DFT results

With r²SCAN+rVV10, we obtain for In7GaP8 in F-43m an average linear TEC at T = 100 K of 1.1 10⁻⁶/K, an average linear TEC at T = 200 K of 3.7 10⁻⁶/K, an average linear TEC at T = 300 K of 4.6 10⁻⁶/K, an average linear TEC at T = 400 K of 5.0 10⁻⁶/K, an average linear TEC at T = 500 K of 5.2 10⁻⁶/K and an average linear TEC at T = 700 K of 5.4 10⁻⁶/K. Calculations on Fe<sub>13</sub>Ge<sub>3</sub> in Pm-3m, no. 221 with r2SCAN yield an average linear TEC at T = 1000 K of 13.0 10⁻⁶/K and an average linear TEC at T = 1300 K of 12.8 10⁻⁶/K. Calculations on Ru<sub>2</sub>B<sub>3</sub> in P6<sub>3</sub>/mmc, no. 194 with r2SCAN yield an average linear TEC at T = 1000 K of 7.1 10⁻⁶/K and an average linear TEC at T = 1300 K of 7.2 10⁻⁶/K. With r2SCAN, we obtain for orthorhombic perovskite GdGaO<sub>3</sub> an average linear TEC at T = 100 K of 3.3 10⁻⁶/K, an average linear TEC at T = 200 K of 6.6 10⁻⁶/K, an average linear TEC at T = 300 K of 8.2 10⁻⁶/K, an average linear TEC at T = 400 K of 9.0 10⁻⁶/K, an average linear TEC at T = 500 K of 9.4 10⁻⁶/K and an average linear TEC at T = 700 K of 9.8 10⁻⁶/K. Calculations on Ba3Sc4O9 in R-3 with r2SCAN yield an average linear TEC at T = 1000 K of 12.1 10⁻⁶/K and an average linear TEC at T = 1300 K of 12.2 10⁻⁶/K. Calculations on In6IrO12 in R-3 with r2SCAN yield an average linear TEC at T = 1000 K of 8.0 10⁻⁶/K and an average linear TEC at T = 1300 K of 8.1 10⁻⁶/K. Calculations on Ba<sub>2</sub>MnTe<sub>3</sub> in Pnma, no. 62 with r²SCAN+rVV10 yield an average linear TEC at T = 1000 K of 15.3 10⁻⁶/K.